Computed values

Within DFT (PBE), ordered Ga₀.₈Al₀.₂P (Cm, no. 8) is found to have a m_h* (harmonic average over directions) of 0.231 m₀.
barium aluminum zirconium oxide (BaAl₂ZrO₆) (P4/mmm, no. 123) was studied in DFT (PBE), where its m_h* (harmonic average over directions) equals 1.869 m₀.
strontium titanium tin oxide (Sr₂TiSnO₆) (I4/m, no. 87) (lattice parameters set to Sr₂HfSnO₆ values) was studied in optB88-vdW (remark: doubtful), where its m_h* (harmonic average over directions) equals 1.921 m₀.
ordered Hf₀.₂₅Zr₀.₇₅O₂ (P-4m2, no. 115) (+0.8% (001) biaxial strain) was studied in rev-vdW-DF2 (remark: doubtful), where its m_h* (harmonic average over directions) equals 1.545 m₀.